With PBEsol, we obtain for cleavage through a sheet of Sn on Fe sites in the (100) plane of Fe (space group Im-3m) (3.22 Sn per nm² or 1 per 4 primitive cells of the plane, neutral cell, cut between atomic planes 1.39 Å apart, with Sn in the crystal before cleaving) a partial charge on tin from Bader analysis of 0.18 e, a shortest tin-iron distance of 2.538 Å, a Sn magnetic moment of 0.12 Bohr magnetons and a sheet-normal dilatation of 0.21 Å.

Calculations on Snᵢ migration in trinickel silicide (Ni₃Si) (space group Pm3̄m) with r2SCAN yield a q_Bader(Sn) at the transition state of 0.38 e, a μ(Sn) at the transition state of 0 Bohr magnetons, a saddle-point relaxation volume of 33.7 Å³, a d_min(Sn-Ni) at the TS of 2.25 Å and a d_min(Sn-Si) at the TS of 2.46 Å.